Crystal  Space group  Case  Functional  Remark  Result
two-atom system of uncharged He and Li in free space  -  lowest-energy electronic solution found, vs. two non-interacting atoms  scalar-relativistic CCSD(T)  not checked against measurements  pair potential V(r) at r = 0.6 Å 22.71 eV; pair potential V(r) at r = 0.7 Å 14.00 eV; pair potential V(r) at r = 0.8 Å 8.661 eV; pair potential V(r) at r = 0.9 Å 5.385 eV; pair potential V(r) at r = 1 Å 3.382 eV; pair potential V(r) at r = 1.1 Å 2.162 eV
an isolated pair of neutral H and Ru atoms  -  lowest electronic state found, head-on collision, by centre-of-mass energy  scalar-relativistic MP2  not checked against measurements  r<sub>min</sub>(E = 1000 eV) 0.1886 Å; r<sub>min</sub>(E = 3000 eV) 0.101 Å
anatase polymorph of TiO<sub>2</sub> with 1 Sc and 1 V incorporated substitutionally at Ti sites for every 8 formula units  -  minimum-energy configuration among those examined, no residual stress, sp. gr. P-42m  r²SCAN+rVV10  not checked against measurements  effective coordination number of Sc 6; Δr<sub>max</sub>(Sc) from the ideal site 0.00 Å; average length of the bonds to vanadium 1.856 Å; shortest nearest-neighbour bond length at V sites 1.820 Å; effective coordination number of V 5.6; Δr<sub>max</sub>(V) from the ideal site 0.00 Å
a-Si<sub>3</sub>N<sub>4</sub> with 4.3 NH<sub>2</sub>/nm² and 4.3 NH/nm²  -  reaction Mo(CO)6 → MoC6O6(NH2)* (in which the surface's Si-N bond parts, with what it took from the surface in brackets) at a full inhibitor layer of 2,2,6,6-tetramethyl-3,5-heptanedione (enol) (bound by Hthd + NH2* → C11H19O2* + NH3; 1.7 per nm²), 1.16 nm² supercell, gas pressure 10 Pa  transition-state theory on ωB97M-V//r²SCAN+rVV10  not checked against measurements; from a constrained structure, not a true saddle; its edge-sharing tetrahedra may be unusually reactive; one patch of a glass that a learned potential made; the final products' energy is unknown; the slab has a lower form; with estimated vibrations  common logarithm of the net per-site reaction rate in s⁻¹ at 150 °C, competition from other reactions ignored -51.7; common logarithm of the net per-site reaction rate in s⁻¹ at 250 °C, competition from other reactions ignored -41.9; common logarithm of the net per-site reaction rate in s⁻¹ at 350 °C, competition from other reactions ignored -35.2
InGaZnO4  P2/m  Se on O's site, Ga and Zn ordered in rows, charge +2, on the O site with 2 Ga at 1.90 Å and 2 Zn at 1.99 to 2.34 Å  r2SCAN  such values missed their lab check  O 1s binding energy shift relative to defect-free bulk in the initial-state approximation (single atom 3.5 Å from the defect centre) 0.66 eV; O 1s binding energy shift relative to defect-free bulk in the initial-state approximation (single atom 4.8 Å from the defect centre) 0.94 eV
a-In–Ga–Zn–O with cation ratio In:Ga:Zn = 5:1:6  -  In atom (neighbours O at 2.13, 2.22, 2.25, 2.26 and 2.31 Å; H at 1.89 Å; nearest metal Zn at 3.15 Å; 1.89 Å from the defect) at interstitial H (charge -1; as H on metal; nearest metals In at 1.9 Å, In at 2.0 Å, In at 2.2 Å, Zn at 2.9 Å and In at 3.5 Å)  HSE06 ΔSCF on r²SCAN geometries  not checked against measurements; a learned potential made the glass; usually not the lowest form at this charge; includes a lasting rearrangement of the glass; without the cell's charged background, about 0.2 eV higher per unit of positive charge  In 3d chemical shift in binding energy, referenced to the average of all In sites in the defect-free film 0.11 eV
amorphous Al<sub>2</sub>O<sub>3</sub> bearing 7.2 fluorine atoms per square nanometer  -  surface Al atom (bonded to 2 F and 3 O; 1.5 Å below the surface's top heavy atom)  r²SCAN ΔSCF on r²SCAN+rVV10 geometries  its lab check passed, but had no case like this; one small patch, and a learned potential made the glass; the surface is metastable, as it has a lower form; its calibration, in a metal, may not carry over  Al 2p3/2 binding energy (referenced to the vacuum level, calibrated to one measured line) 81.08 eV
bare ruthenium(0001)  -  full inhibitor layer of butyl(dimethylamino)dimethylsilane (bound by SiMe2(nBu)(NMe2) → SiC8H20N* + ½ H2), 1.57 nm² surface unit cell, packing density 1.9 molecules/nm²  r²SCAN+rVV10  -  mean carbon-ruthenium bond length to the surface 2.29 Å; mean nitrogen-ruthenium bond length to the surface 2.35 Å; average Bader charge on each molecule's largest adsorbed fragment -0.38 e; dipole moment change per cell with respect to the uninhibited surface (positive end outward = positive) 1.79 e Å
RuH(PF3)3 adsorbed on Ru/Si-terminated CsCl-type RuSi(110)  -  -  rev-vdW-DF2  -  minimum adsorbate–surface Ru–Si distance 2.52 Å; d<sub>min</sub>(Ru_ads-Ru_surf) 2.98 Å; minimum adsorbate–surface H–Ru distance 1.77 Å; longest intra-adsorbate Ru-P bond length 2.23 Å; longest intra-adsorbate F-P bond length 1.59 Å; d(Ru–H) in the adsorbate 1.84 Å
gaseous Mo(CO)4(NH3)⁻  -  doublet, anion of: amminetetracarbonylmolybdenum  ωB97X-D3(BJ)  -  highest CO ligand spin population (Hirshfeld) 0.27; Hirshfeld ρ<sub>spin</sub>(NH3) 0.04
bare tungsten(110)  -  reaction [CH3S]* + Hf(NMe2)4 → NMe2* + [CH3S]Hf(NMe2)3 (Hf(NMe2)4 = tetrakis(dimethylamido)hafnium) at a full inhibitor layer of methanethiol (bound by MeSH → CH3S* + ½ H2; 8.1 per nm²), less one molecule per cell,, 1.48 nm² supercell, gas pressure 10 Pa  transition-state theory on rev-vdW-DF2//r²SCAN+rVV10  not checked against measurements; an inhibitor lifts off the surface, over an unknown barrier; from a constrained structure, not a true saddle; the reference layer relaxed to a lower form; with estimated vibrations  decadic logarithm of the rate coefficient in s⁻¹ for reaction out of the adsorbed state at 250 °C -23.5
a-SiO<sub>2</sub> between two Mo(110) contacts (1.8 extra O/nm²)  -  Mo atom (bonded to 1 O at 2.16 Å and 8 Mo at 2.56 to 3.14 Å; in the electrode's outer plane) in a stack  r²SCAN ΔSCF  atoms' shifts narrowly missed their lab check; one small model of the interface; the stack has a lower, rebuilt form  Mo 3d5/2 CEBE (zero at E<sub>F</sub>, scale calibrated to one measured line) 227.90 eV; Mo 3d CLS vs. mean BE inside the electrode -0.17 eV
a free-standing (101) film of 8 cation layers cut from tetragonal (P42/nmc) Hf0.5Zr0.5O2  -  indexed on a 3.6 × 3.6 × 5.2 Å cell, Hf and Zr in alternate planes, with 4 × (O replaced by 2 F) on each face per 45 Å² cell  r²SCAN+rVV10  not checked against measurements; the film left that phase as it relaxed, and what it became depends on the search  avg. cation Bader charge, cation layer no. 1 from higher-vacuum-level surface 2.72 e; avg. cation Bader charge, cation layer no. 2 from higher-vacuum-level surface 2.68 e; avg. cation Bader charge, cation layer no. 3 from higher-vacuum-level surface 2.68 e; avg. cation Bader charge, cation layer no. 4 from higher-vacuum-level surface 2.68 e; avg. cation Bader charge, cation layer no. 5 from higher-vacuum-level surface 2.68 e; avg. cation Bader charge, cation layer no. 6 from higher-vacuum-level surface 2.67 e
sublimation 1/2 Hf2(C6H15NSi)2(NMe2)4(s) → HfC10H27N3Si(g) (C6H15NSi has SMILES CC(C)(C)[Si](C)(C)[N-2])  -  crystalline molecular solid, P21/c symmetry, primitive-cell Z = 2  rev-vdW-DF2  this method missed its lab check on differences between like compounds; this functional's sublimation energies depend on the pseudopotentials  energy of sublimation in the static-lattice approximation 345.4 kJ mol⁻¹; sublimation enthalpy at 298 K, estimated as the static lattice energy magnitude minus 2RT 340.5 kJ mol⁻¹
Pca2₁ Hf<sub>0.5</sub>Zr<sub>0.5</sub>O<sub>2</sub> with 6.25% Gd on cation sites, compensated by vacancies on 1.56% of O sites  -  (001) film, in-plane biaxial strain +1%, a single quasi-random Hf<sub>15</sub>Zr<sub>15</sub>Gd<sub>2</sub>O<sub>63</sub> configuration  PBEsol  not checked against measurements  average low-frequency dielectric constant at constant strain 25.5; ε<sub>zz</sub>^S (static, z along the film normal) 26.5; tr(ε<sub>∞</sub>)/3 5.25; static k value along the long a-axis at fixed strain 22.0; ε<sub>22</sub>(0), electronic plus ionic, at fixed strain 27.9; κ along the polar axis c (static, fixed strain) 26.5
Cu<sub>2</sub>O(100) with a bridging OH density of 5.6 nm⁻², as a model of the native oxide on Cu  -  reaction [C4H9S]* + HfCl4 → Cl* + [C4H9S]HfCl3 at a full inhibitor layer of butanethiol (bound by BuSH + OH* → C4H9S* + H2O; 5.6 per nm²), less one molecule per cell,, 1.43 nm² supercell, gas pressure 10 Pa  transition-state theory on HSE06-D3(BJ)//r²SCAN+rVV10  not checked against measurements; from a constrained structure, not a true saddle; the true top may be higher; with estimated vibrations  common logarithm of the net per-site reaction rate in s⁻¹ at 150 °C, competition from other reactions ignored -20.3; common logarithm of the net per-site reaction rate in s⁻¹ at 250 °C, competition from other reactions ignored -16.5; common logarithm of the net per-site reaction rate in s⁻¹ at 350 °C, competition from other reactions ignored -13.9